First-principles data

[rev-vdW-DF2//r²SCAN+rVV10] O3 on α-cristobalite SiO2(101) with 4.9 Si-CH3/nm², undissociated, 0.61 molecules/nm² (remark: not checked against measurements; at best metastable, as a reacted form is lower in r2SCAN+rVV10): adsorption energy (negative if bound) = -0.16 eV
[optB88-vdW//rev-vdW-DF2] ring fragment cyclo[CH(SiH3)CHCHCHCH] adsorbed on the Si-terminated NiSi2(111) facet (remark: the same calculation in rev-vdW-DF2 missed its lab check): adsorption energy E_ads (negative = bound) = -1.37 eV, E_form (ref. SiH4(g), CH4(g), H2(g)) = 4.59 eV
[RPBE//rev-vdW-DF2] Al(dmap)(CH3)2 adsorbed on Cu(111), dmap: 1-dimethylamino-2-propoxide (remark: the same calculation in rev-vdW-DF2 missed its lab check): adsorption energy E_ads (negative = bound) = 0.46 eV, ΔEf (vs. Al(s), CH4(g), H2O(g), NH3(g), H2(g)) = 6.27 eV
[r²SCAN+rVV10//rev-vdW-DF2] CO/θ-CuAl2(001) (Al termination, O precoverage 10.9 nm⁻²), surface cell area 1.46 nm² (remark: the same calculation in rev-vdW-DF2 missed its lab check on clean surfaces; the surface itself rearranges; the layer rearranges into a higher form than its reference, and a lower one may exist; an adsorbed state may be short-lived; the layer has a lower arrangement that the search missed; may include a further rebuilding of the surface): adsorption energy E_ads (negative = bound) = -1.50 eV, coverage-induced change in adsorption energy from the clean surface (positive if weaker) = -0.70 eV
[ωB97M-V//r²SCAN+rVV10] SiH4/GaAs(110), clean surface, undissociated, 0.74 molecules/nm² (remark: the same calculation in r2SCAN+rVV10 missed its lab check): adsorption energy (negative if bound) = -0.39 eV
[rev-vdW-DF2//r²SCAN+rVV10] Ru(acac)3 adsorbed on hydroxylated monoclinic HfO2(-111), with 2.3 terminal OH and 2.3 bridging OH per nm², undissociated, 0.57 molecules/nm² (remark: not checked against measurements; partly dissociated, with a bond stretched by over 18%): adsorption energy (negative if bound) = -1.68 eV
[ωB97M-V//r²SCAN+rVV10] BF3/r-TiO2(110) (clean), undissociated, 0.87 molecules/nm² (remark: not checked against measurements; depends on the slab's thickness; at best metastable, as a reacted form is lower in r2SCAN+rVV10): adsorption energy (negative if bound) = -1.11 eV
[RPA@PBEsol//r²SCAN+rVV10] InMe3 adsorbed on bare cubic TaN(100), distorted, undissociated, 0.65 molecules/nm² (remark: not checked against measurements; the thin slab distorts; the surface is metastable, as it has a lower form; at best metastable, as a reacted form is lower in r2SCAN+rVV10): adsorption energy (negative if bound) = -1.31 eV
[RPBE//rev-vdW-DF2] MoF3 adsorbed on Mo(321) (remark: the same calculation in rev-vdW-DF2 missed its lab check; some starts fell apart, so it may be short-lived): adsorption energy E_ads (negative = bound) = -3.76 eV, formation energy relative to Mo(s), HF(g) and H2(g) = -2.81 eV
[rev-vdW-DF2] N2H4 adsorbate on W(110) (remark: this method missed its lab check): adsorption energy E_ads (negative = bound) = -1.85 eV, E_f (vs. NH3(g), H2(g)) = 0.05 eV
[HSE06-D3//r²SCAN+rVV10] SiHCl3 on Si(111) terminated by one CH3 group per surface Si atom, undissociated, 0.87 molecules/nm² (remark: not checked against measurements): adsorption energy (negative if bound) = -0.36 eV
[optB88-vdW//rev-vdW-DF2] SiCl4/NiSi(111) adsorption system (Ni/Si-terminated, precovered with 2.6 Si atoms nm⁻²), surface cell area 1.16 nm² (remark: the same calculation in rev-vdW-DF2 missed its lab check on clean surfaces): adsorption energy E_ads (negative = bound) = -0.54 eV, coverage-induced change in adsorption energy from the clean surface (positive if weaker) = -0.02 eV